Simulation summary

1. Mg2Ni3Ga (space group R-3m), neutral Ga-on-Ni antisite, 24-atom cell, from the pure elements: DFT-PBEsol formation energy E_f -0.07 eV
2. AgInSn (space group Cm), (010) surface, 10.6 Å film: DFT-PBE calculated Eg 0.00 eV
3. Ir, (111)-oriented slab, about 11 Å thick, with Pd for the outermost Ir: PW91 electronic density of states near the Fermi level (within about 0.2 eV) 0.990 states/eV per atom
4. 6R-CaSi2 (space group R-3m), (11-20) surface, 5.8 Å film: DFT (r2SCAN) electronic density of states near the Fermi level (within about 0.2 eV) 0.424 states/eV per atom